BaLaPd2 (P21/m)
functional: r2SCAN
elongation of the Wulff polyhedron: 1.12
flatness of the Wulff construction: 1.16
percentage area of the main crystallographic form in the equilibrium habit: 32 %
average surface energy of the equilibrium crystal shape: 0.61 J m⁻²
energy of formation of a 5 nm nanocrystal: -0.567 eV atom⁻¹
sphericity of the Wulff shape: 0.89

KSc24Te27 (P-62m)
functional: r2SCAN+rVV10
elongation of the Wulff polyhedron: 1
flatness of the Wulff construction: 3.23
percentage area of the main crystallographic form in the equilibrium habit: 64 %
average surface energy of the equilibrium crystal shape: 0.40 J m⁻²
energy of formation of a 5 nm nanocrystal: -1.252 eV atom⁻¹
sphericity of the Wulff shape: 0.72

Y23Ir20 (P-1)
functional: r2SCAN
elongation of the Wulff polyhedron: 1.02
flatness of the Wulff construction: 1.03
percentage area of the main crystallographic form in the equilibrium habit: 10 %
average surface energy of the equilibrium crystal shape: 1.43 J m⁻²
energy of formation of a 5 nm nanocrystal: -0.614 eV atom⁻¹
sphericity of the Wulff shape: 0.95

Fe6CoAl (P4/mmm)
functional: r2SCAN
elongation of the Wulff polyhedron: 1
flatness of the Wulff construction: 1.06
average surface energy of the equilibrium crystal shape: 2.47 J m⁻²
energy of formation of a 5 nm nanocrystal: 0.088 eV atom⁻¹
sphericity of the Wulff shape: 0.97
{001} Wulff area fraction: 9 %

RbSc7Ta2B16O2 (P-6m2)
functional: r2SCAN+rVV10
elongation of the Wulff polyhedron: 1
percentage area of the main crystallographic form in the equilibrium habit: 82 %

InSn2Sb (I-42d)
functional: r2SCAN+rVV10
elongation of the Wulff polyhedron: 1
flatness of the Wulff construction: 1.03
percentage area of the main crystallographic form in the equilibrium habit: 53 %
average surface energy of the equilibrium crystal shape: 0.56 J m⁻²
energy of formation of a 5 nm nanocrystal: 0.169 eV atom⁻¹
sphericity of the Wulff shape: 0.95

CsRbWMo2Tc3Sb3Se3 (P21/m)
functional: r2SCAN+rVV10
elongation of the Wulff polyhedron: 3.81
flatness of the Wulff construction: 1.06
percentage area of the main crystallographic form in the equilibrium habit: 29 %
energy of formation of a 5 nm nanocrystal: -0.396 eV atom⁻¹

HfZr2CTe (Pnma)
functional: r2SCAN
remark: with most of the surface rearranged
elongation of the Wulff polyhedron: 1.13
flatness of the Wulff construction: 1.07
percentage area of the main crystallographic form in the equilibrium habit: 19 %
average surface energy of the equilibrium crystal shape: 1.47 J m⁻²
energy of formation of a 5 nm nanocrystal: -0.504 eV atom⁻¹
sphericity of the Wulff shape: 0.96

TlCa2Mo2ReO12 (I41/a)
functional: r2SCAN
elongation of the Wulff polyhedron: 1
flatness of the Wulff construction: 1.56
percentage area of the main crystallographic form in the equilibrium habit: 39 %
average surface energy of the equilibrium crystal shape: 0.34 J m⁻²
energy of formation of a 5 nm nanocrystal: -2.310 eV atom⁻¹
sphericity of the Wulff shape: 0.90

RbHf4N5 (R-3m)
functional: r2SCAN
elongation of the Wulff polyhedron: 1
flatness of the Wulff construction: 3.72
percentage area of the main crystallographic form in the equilibrium habit: 65 %
average surface energy of the equilibrium crystal shape: 0.90 J m⁻²
energy of formation of a 5 nm nanocrystal: -1.550 eV atom⁻¹
sphericity of the Wulff shape: 0.68

Sc27GeN24 (P3m1)
functional: r2SCAN
elongation of the Wulff polyhedron: 1
flatness of the Wulff construction: 2.12
percentage area of the main crystallographic form in the equilibrium habit: 53 %
average surface energy of the equilibrium crystal shape: 2.09 J m⁻²
energy of formation of a 5 nm nanocrystal: -1.797 eV atom⁻¹
sphericity of the Wulff shape: 0.78

Ba3ZnRuIrO9 (P-3m1)
functional: r2SCAN+rVV10
elongation of the Wulff polyhedron: 1.07
flatness of the Wulff construction: 1
percentage area of the main crystallographic form in the equilibrium habit: 23 %
average surface energy of the equilibrium crystal shape: 1.17 J m⁻²
energy of formation of a 5 nm nanocrystal: -1.974 eV atom⁻¹
sphericity of the Wulff shape: 0.95